DFT results

Compound & System & Functional & Remark & Result \\
\hline
Al(Me-amd)(CH₃)₂* dissociation into Al(Me-amd)(CH₃)* and CH₃* on Al/Rh-terminated RhAl(110) & Me-amd: N,N'-dimethylacetamidinate & r2SCAN+rVV10//rev-vdW-DF2 & this method puts whole depositions too far uphill & energy of reaction with all species adsorbed separately -0.37 eV \\
Ti substituting for Sc at the Σ5 (210)[001] symmetric tilt grain boundary in L12 Al3Sc & 0.89 solute atoms per nm² & r2SCAN + Landauer transport & this method missed its lab check on pure metals' clean boundaries; may not be converged & ΔRA relative to the clean boundary 0.020 fΩ m²; specific resistance (resistance × area) 1.55 fΩ m²; mean reflection coefficient for electrons 47.2 %; Landauer G/A 0.3040 ×10¹⁵ S/m² \\